DFT results

* La5IrAs4 (space group I4/m), neutral La vacancy: r²SCAN+rVV10 total magnetic moment difference (cell with one vacancy minus perfect cell) 1 Bohr magnetons
* rhombohedral TiNb2C2 (titanium niobium carbide) (space group R-3m), neutral C vacancy (V_C): r2SCAN total magnetic moment difference (cell with one vacancy minus perfect cell) 0.00 Bohr magnetons
* KPb2BiSe4 (space group C2/m), neutral Pb vacancy: r²SCAN+rVV10 total magnetic moment difference (cell with one vacancy minus perfect cell) 0.00 Bohr magnetons
* tetragonal Y2Zn4HfO4S5 (space group P-4m2), neutral O vacancy (V_O): r2SCAN total magnetic moment difference (cell with one vacancy minus perfect cell) 0.00 Bohr magnetons
* rhombohedral TiW7Si13N28 (space group R3), neutral N vacancy (V_N): r2SCAN total magnetic moment difference (cell with one vacancy minus perfect cell) 1 Bohr magnetons
* La2AlIrO6 (space group P21/c), neutral O vacancy: r2SCAN total magnetic moment difference (cell with one vacancy minus perfect cell) 0.00 Bohr magnetons
* trigonal Si3As (space group P-3m1), neutral As vacancy (V_As): r²SCAN+rVV10 total magnetic moment difference (cell with one vacancy minus perfect cell) 0.00 Bohr magnetons
* Sc2RhGa (space group Fm-3m), neutral Ga vacancy: r2SCAN total magnetic moment difference (cell with one vacancy minus perfect cell) 0.00 Bohr magnetons
* orthorhombic NiThO3 (nickel thorium oxide) (space group Pnma), neutral O vacancy (V_O): r²SCAN+U total magnetic moment difference (cell with one vacancy minus perfect cell) 0.00 Bohr magnetons
* monoclinic ScZr4Ir2Cu3Sn5 (space group C2), neutral Cu vacancy (V_Cu): r2SCAN total magnetic moment difference (cell with one vacancy minus perfect cell) 0.00 Bohr magnetons
* Na4Ag2MnCl8 (space group C2/m), neutral Ag vacancy: r²SCAN+rVV10 total magnetic moment difference (cell with one vacancy minus perfect cell) 0.00 Bohr magnetons
* tetragonal MgIr2Be2 intermetallic (space group P4/mbm), neutral Mg vacancy (V_Mg): r2SCAN total magnetic moment difference (cell with one vacancy minus perfect cell) 0.00 Bohr magnetons
* tetragonal Li2CuVS4 (lithium copper vanadium sulfide) (space group I-42m), neutral Cu vacancy (Vac_Cu): r2SCAN total magnetic moment difference (cell with one vacancy minus perfect cell) 0.29 Bohr magnetons
* tetragonal RbCdAs (rubidium cadmium arsenide) (space group P4/nmm), neutral Cd vacancy (V_Cd): r2SCAN total magnetic moment difference (cell with one vacancy minus perfect cell) 0.00 Bohr magnetons
* KBa7Bi2SbTe3 (space group P1), neutral Te vacancy: r²SCAN+rVV10 total magnetic moment difference (cell with one vacancy minus perfect cell) 0.00 Bohr magnetons
* K9Hg5TlTe5 (space group P42/m), neutral Te vacancy: r²SCAN+rVV10 total magnetic moment difference (cell with one vacancy minus perfect cell) 0.00 Bohr magnetons
* Ni2Pd4GaSi5 (space group P21), neutral Ni vacancy: r2SCAN total magnetic moment difference (cell with one vacancy minus perfect cell) 0.00 Bohr magnetons
* monoclinic LaYCu6Ga4Rh4O24 (space group P2/m), neutral Cu vacancy (V_Cu): r2SCAN total magnetic moment difference (cell with one vacancy minus perfect cell) 2.91 Bohr magnetons
* tetragonal BaLaCuTiO6 (space group P4/mmm), neutral O vacancy (V_O): r²SCAN+U total magnetic moment difference (cell with one vacancy minus perfect cell) 0.00 Bohr magnetons
* trigonal Na3Bi3Se4S2 (space group P-3m1), neutral Bi vacancy (V_Bi): r²SCAN+rVV10 total magnetic moment difference (cell with one vacancy minus perfect cell) 1 Bohr magnetons
* tetragonal Ni5PtZn2 intermetallic (space group P-4m2), neutral Zn vacancy (V_Zn): r2SCAN total magnetic moment difference (cell with one vacancy minus perfect cell) 0.93 Bohr magnetons
* monoclinic CuPdVO6 (copper palladium vanadium oxide) (space group P2_1/m), neutral O vacancy (Vac_O): r2SCAN total magnetic moment difference (cell with one vacancy minus perfect cell) 1.86 Bohr magnetons
* M-type LuTaO4, neutral Ta vacancy (V_Ta): r2SCAN total magnetic moment difference (cell with one vacancy minus perfect cell) 1 Bohr magnetons
* HgMnTe2 (space group P-4m2), neutral Hg vacancy: r²SCAN+rVV10 total magnetic moment difference (cell with one vacancy minus perfect cell) 1.84 Bohr magnetons
* La4Si4O13 (space group P-1), neutral Si vacancy: r2SCAN total magnetic moment difference (cell with one vacancy minus perfect cell) 0.00 Bohr magnetons
* orthorhombic Ba2AuO3 (barium gold oxide) (space group Cmcm), neutral O vacancy (V_O): r²SCAN+rVV10 total magnetic moment difference (cell with one vacancy minus perfect cell) 0.00 Bohr magnetons
* Zr4AlC2 (space group Cmcm), neutral Al vacancy: r2SCAN total magnetic moment difference (cell with one vacancy minus perfect cell) 0.00 Bohr magnetons
* fergusonite LuNbO4, neutral O vacancy (V_O): r2SCAN total magnetic moment difference (cell with one vacancy minus perfect cell) 0.00 Bohr magnetons
* cubic La3BiSe3 (lanthanum bismuth selenide) (space group P2_13), neutral Se vacancy (V_Se): r2SCAN total magnetic moment difference (cell with one vacancy minus perfect cell) 0.63 Bohr magnetons
* Bi4Hf3S12 (space group C2/m), neutral S vacancy: HSE06+D3 total magnetic moment difference (cell with one vacancy minus perfect cell) 0.00 Bohr magnetons
* rhombohedral Mn3Ni3Al2 intermetallic (space group R3m), neutral Mn vacancy (V_Mn): r2SCAN total magnetic moment difference (cell with one vacancy minus perfect cell) 2.94 Bohr magnetons
* tetragonal ZrGeO4 (space group I4_1/a), neutral Ge vacancy (V_Ge): r2SCAN total magnetic moment difference (cell with one vacancy minus perfect cell) 0.00 Bohr magnetons